Calculated properties

At the GGA-PBEsol level, ZrNiSi (space group I4/mmm) shows a formation energy of -0.91 eV/atom.